Simulation summary

r2SCAN gives a carbon–yttrium defect pair (C_Al–Y_Al) in α-alumina (R-3c) (charge state -1) a q_Bader(Al) for one atom 3.6 Å from the defect center of 2.50 e, a q_Bader(O) for one atom 3.8 Å from the defect center of -1.67 e, a q_Bader(O) for one atom 3.9 Å from the defect center of -1.62 e and a q_Bader(O) for one atom 4.3 Å from the defect center of -1.67 e.